1. K4MnF6 (R-3c, rhombohedral): r2SCAN+U E_hull 8 meV atom⁻¹, crystallographic density D_x 2.89 g/cm^3